DFT results

[r2SCAN+U] Na2MnP2O7 (space group P-1), (001) surface, ending in NaO over P: unoccupied surface-state position below the conduction band edge = 0.65 eV, tensile surface stress τ averaged over in-plane directions = -0.3 N/m
[r2SCAN with HSE06 band edges] ZnPtF6 (space group R-3, no. 148), interstitial F (F_i) (remark: further charges may be stable): ZPL (e⁻ capture at q = 0) = 1.90 eV, relaxation energy for electron capture in charge state 0 = 0.87 eV, average vibrational quantum for electron capture by a centre of charge 0 = 49 meV, Huang–Rhys factor S (lower bound, electron capture, q = 0) = 17.6, configuration-coordinate crossing-point barrier for electron capture by the 0 charge state = 0.30 eV, peak photon energy emitted if electron capture by the 0 charge state is radiative = 1.03 eV
[r2SCAN with HSE06 band edges] orthorhombic CaZrO3, Zr antisite on the Ca site (Zr_Ca) (remark: further charges may be stable): zero-phonon transition energy for hole capture by the q = +1 defect = 4.92 eV, relaxation energy E_rel (hole capture, initial charge +1) = 1.04 eV, average phonon energy ⟨ħω⟩ for hole trapping at a defect of charge +1 = 61 meV, lower limit on the Huang–Rhys factor for hole capture by a center of charge +1 = 17.0, ΔEb (classical, nonradiative hole capture, q = +1) = 3.64 eV, emission maximum assuming radiative hole capture by a center of charge +1 = 3.88 eV
[r²SCAN] wurtzite GaN (space group P63mc), Be on Ga's site next to F on N's site: metastable (-/0) defect level above the top of the valence band = 2.12 eV